{"formula": "Al(CH3)3F on aluminum-terminated D0₂₃-structured ZrAl3(110)", "xc": "rev-vdW-DF2", "total net Bader charge summed over the adsorbate atoms [e]": -0.97, "change in work function due to adsorption of one adsorbate per 1.47 nm² [eV]": 0.05, "highest-frequency harmonic mode of the adsorbate [1/cm]": 2997}
{"formula": "Si2H6 adsorbate on Si-terminated NiSi2(111) bearing 9.5 Cl atoms nm⁻²", "case": "lateral cell area: 1.15 nm²", "xc": "rev-vdW-DF2", "remark": "the surface itself rearranges", "total net Bader charge summed over the adsorbate atoms [e]": 0.01, "work function change upon adsorption, ΔΦ [eV]": 0.03, "highest-frequency harmonic mode of the adsorbate [1/cm]": 2171}
{"formula": "Al(CH3)3I adsorbed on Al/Cu-terminated η2-CuAl(001) (axes b < c < a)", "xc": "rev-vdW-DF2", "total net Bader charge summed over the adsorbate atoms [e]": -0.78, "change in work function due to adsorption of one adsorbate per 1.23 nm² [eV]": -0.04, "highest-frequency harmonic mode of the adsorbate [1/cm]": 3100}
{"formula": "adsorbed CH3CCH2N(CH3)CH3 on Al-terminated NiAl(100)", "xc": "rev-vdW-DF2", "total net Bader charge summed over the adsorbate atoms [e]": -1.55, "change in work function due to adsorption of one adsorbate per 1.0 nm² [eV]": -0.87, "highest-frequency harmonic mode of the adsorbate [1/cm]": 3022}
{"formula": "Zr(NMe2)4 adsorbed on Si0.5Ge0.5(100)-(2×1), with one Cl on each dimer atom", "case": "undissociated, 0.82 molecules/nm²", "xc": "r²SCAN+rVV10", "remark": "the gap nearly closes, so it's sensitive to the cell and method; one random arrangement of the alloy; at best metastable, as a reacted form is lower in r2SCAN+rVV10", "q_ads (Bader, net) [e]": 0.07, "vacuum energy level shift on adsorption [eV]": -0.23}
{"formula": "SiMe4 adsorbed on a free monolayer of WS2", "case": "undissociated, 0.72 molecules/nm²", "xc": "r²SCAN+rVV10", "q_ads (Bader, net) [e]": 0.00, "vacuum energy level shift on adsorption [eV]": -0.04}
{"formula": "ZnEt2 adsorbed on GaN(10-10), with one F on each top Ga and one H on each top N", "case": "undissociated, 1.01 molecules/nm²", "xc": "r²SCAN+rVV10", "q_ads (Bader, net) [e]": 0.05, "vacuum energy level shift on adsorption [eV]": -0.14}
{"formula": "CH2OH(ads) on Rh(211) with an initial acetylacetonate coverage of 1.7 per nm²", "case": "1.78 nm² cell, acac: acetylacetonate", "xc": "rev-vdW-DF2", "total net Bader charge summed over the adsorbate atoms [e]": -0.07, "work function change upon adsorption, ΔΦ [eV]": -0.07, "highest-frequency harmonic mode of the adsorbate [1/cm]": 3311}
{"formula": "OH on alpha-cristobalite SiO2(101) bearing 4.9 surface NH2 groups per nm²", "case": "undissociated, 0.61 molecules/nm²", "xc": "r²SCAN+rVV10", "remark": "the surface is metastable, as it has a lower form; at best metastable, as a reacted form is lower in r2SCAN+rVV10", "q_ads (Bader, net) [e]": -0.82, "vacuum energy level shift on adsorption [eV]": 0.01, "adsorbate spin magnetic moment from Hirshfeld partitioning (absolute value) [μ_B]": 0.03}
{"formula": "NiCp adsorbed on Ni/Si-terminated NiSi(111) precovered with 10.4 O per nm²", "case": "lateral cell area: 1.16 nm²", "xc": "rev-vdW-DF2", "remark": "the layer has a lower arrangement that the search missed; the search may have missed a lower arrangement of the layer; may include a further rebuilding of the surface", "total net Bader charge summed over the adsorbate atoms [e]": -0.07, "work function change upon adsorption, ΔΦ [eV]": -0.79, "highest-frequency harmonic mode of the adsorbate [1/cm]": 3165}
{"formula": "SiH3CH3 adsorbed on Si-terminated NbSi2(10-12) precovered with 7.8 CH3O per nm²", "case": "1.53 nm² cell", "xc": "rev-vdW-DF2", "remark": "the surface itself rearranges; an adsorbed state may be short-lived", "total net Bader charge summed over the adsorbate atoms [e]": 0.01, "work function change upon adsorption, ΔΦ [eV]": 0.05, "highest-frequency harmonic mode of the adsorbate [1/cm]": 3029}
{"formula": "Si2H6 adsorbed on the Co/Si-terminated (100) surface of CoSi at an acetylacetonate precoverage of 2.6 nm⁻²", "case": "1.56 nm² cell, acac: acetylacetonate", "xc": "rev-vdW-DF2", "remark": "the surface itself rearranges; the layer rearranges into a higher form than its reference, and a lower one may exist; it may split as it lands", "total net Bader charge summed over the adsorbate atoms [e]": -0.07, "work function change upon adsorption, ΔΦ [eV]": 0.08, "highest-frequency harmonic mode of the adsorbate [1/cm]": 2085}
{"formula": "ZnEt2 adsorbed on hydroxylated rutile SnO2(110), with 4.7 terminal OH and 4.7 bridging OH per nm²", "case": "coverage 0.78 per nm², intact", "xc": "r²SCAN+rVV10", "remark": "the gap nearly closes, so it's sensitive to the cell and method; at best metastable, as a reacted form is lower in r2SCAN+rVV10", "q_ads (Bader, net) [e]": 0.01, "vacuum energy level shift on adsorption [eV]": 0.18}
{"formula": "TiF4 on γ-TiAl(110), Al-terminated, precovered with F (17.5 nm⁻²)", "case": "lateral cell area: 1.37 nm²", "xc": "rev-vdW-DF2", "remark": "the surface itself rearranges; the layer rearranges into a lower form than its reference; an adsorbed state may be short-lived; the layer has a lower arrangement that the search missed; the search may have missed a lower arrangement of the layer; may include a further rebuilding of the surface", "total net Bader charge summed over the adsorbate atoms [e]": -0.01, "work function change upon adsorption, ΔΦ [eV]": 0.11, "highest-frequency harmonic mode of the adsorbate [1/cm]": 772}
{"formula": "HCO adsorbed on the (111) surface of iridium precovered with 1.9 hfac per nm²", "case": "1.61 nm² cell, hfac: hexafluoroacetylacetonate", "xc": "rev-vdW-DF2", "total net Bader charge summed over the adsorbate atoms [e]": -0.19, "work function change upon adsorption, ΔΦ [eV]": -0.12, "highest-frequency harmonic mode of the adsorbate [1/cm]": 2950}
{"formula": "MoOCl4 on Al/Mo(110) at an Al precoverage of 14.3 atoms/nm²", "case": "lateral cell area: 1.12 nm²", "xc": "rev-vdW-DF2", "remark": "it may split as it lands", "total net Bader charge summed over the adsorbate atoms [e]": -3.05, "work function change upon adsorption, ΔΦ [eV]": 0.68, "highest-frequency harmonic mode of the adsorbate [1/cm]": 502}
{"formula": "H adsorbed on the Al/Rh-terminated (110) surface of RhAl with 9.9 preadsorbed F atoms per nm²", "case": "lateral cell area: 1.01 nm²", "xc": "rev-vdW-DF2", "remark": "the surface itself rearranges; the layer has a lower arrangement that the search missed; the search may have missed a lower arrangement of the layer; may include a further rebuilding of the surface", "total net Bader charge summed over the adsorbate atoms [e]": -0.22, "highest-frequency harmonic mode of the adsorbate [1/cm]": 1877}
{"formula": "SiCl adsorbed on Ni-terminated δ-Ni2Si(100) (axes b < a < c) precovered with 15.3 Si per nm²", "case": "1.05 nm² cell", "xc": "rev-vdW-DF2", "remark": "the surface itself rearranges", "total net Bader charge summed over the adsorbate atoms [e]": -0.11, "work function change upon adsorption, ΔΦ [eV]": 0.17, "highest-frequency harmonic mode of the adsorbate [1/cm]": 525}
{"formula": "Al(C2H5)3 on Al/Co-terminated CoAl(110) in the presence of preadsorbed cobalt (17.6 × 10¹⁴ atoms/cm²)", "case": "lateral cell area: 0.91 nm²", "xc": "rev-vdW-DF2", "remark": "an adsorbed state may be short-lived; it may split as it lands", "total net Bader charge summed over the adsorbate atoms [e]": 0.22, "work function change upon adsorption, ΔΦ [eV]": -0.82, "highest-frequency harmonic mode of the adsorbate [1/cm]": 3001}
{"formula": "MoBr3 adsorbate on the silicon-terminated (110) face of Mo3Si already covered by 17.7 additional silicon atoms per square nanometer", "case": "lateral cell area: 1.35 nm²", "xc": "rev-vdW-DF2", "remark": "the surface itself rearranges; an adsorbed state may be short-lived; the search may have missed a lower arrangement of the layer", "total net Bader charge summed over the adsorbate atoms [e]": -0.96, "work function change upon adsorption, ΔΦ [eV]": 0.60, "highest-frequency harmonic mode of the adsorbate [1/cm]": 250}
{"formula": "SiMe4 adsorbed on bare In0.5Ga0.5As(110)", "case": "coverage 0.69 per nm², intact", "xc": "r²SCAN+rVV10", "remark": "the alloy is an ordered stand-in", "q_ads (Bader, net) [e]": -0.02, "vacuum energy level shift on adsorption [eV]": -0.30}
{"formula": "Ru(CH3C(CH2)CH3)Cl(CO)3/RuAl(110) (Al/Ru-terminated)", "xc": "rev-vdW-DF2", "remark": "a ligand is bound by another atom than usual", "total net Bader charge summed over the adsorbate atoms [e]": -2.27, "change in work function due to adsorption of one adsorbate per 1.77 nm² [eV]": -0.30, "highest-frequency harmonic mode of the adsorbate [1/cm]": 3119}
{"formula": "SiH4 adsorbed on silicon-terminated CoSi2(111) with a precoverage of 4.0 cyclopentadienyl per nm²", "case": "lateral cell area: 1.49 nm²", "xc": "rev-vdW-DF2", "remark": "the layer has a lower arrangement that the search missed", "total net Bader charge summed over the adsorbate atoms [e]": 0.00, "work function change upon adsorption, ΔΦ [eV]": 0.03, "highest-frequency harmonic mode of the adsorbate [1/cm]": 2191}
{"formula": "N2 adsorbed on 4H-SiC(0001), with one H on each top Si atom", "case": "coverage 1.02 per nm², intact", "xc": "r²SCAN+rVV10", "q_ads (Bader, net) [e]": -0.01, "vacuum energy level shift on adsorption [eV]": -0.01}